Calculated properties

When Y4BCl6 (Pbam) is calculated with r2SCAN+rVV10, the nearest neighbours (Y–B) is 2.52 Å and the nearest neighbours (Y–Cl) is 2.73 Å.